{"compound": "Cd2Zn3S3Se2", "space_group": "Imm2, #44", "method": "r2SCAN", "mean electron effective mass [electron masses]": 0.15}
{"compound": "copper hafnium selenide (Cu2HfSe3)", "space_group": "P2_1/m, #11", "method": "r2SCAN", "remark": "doubtful", "mean electron effective mass [electron masses]": 0.87}